DFT results

Compound, Symmetry, Case, Theory, Seebeck coefficient with 10²⁰ holes per cm³ at 600 K from the bands alone [μV/K], Conductivity mass with 10²⁰ holes per cm³ at 600 K [mₑ], Complexity factor with 10²⁰ holes per cm³ at 600 K, Peak power factor with holes at 600 K for 10 fs [μW/(cm K²)], Peak power factor with holes at 600 K for 10 fs along the best axis [μW/(cm K²)], Ratio of the best axis's peak power factor with holes at 600 K to the worst axis's at that doping
HgGeS, P21/m, "temperature: 600, bands: hse06, doping: 20", "Boltzmann transport at a constant relaxation time (r2SCAN's bands fitted to HSE06's, with spin-orbit coupling)", 148, 0.14, 12.6, 49.7, 128.6, 26.1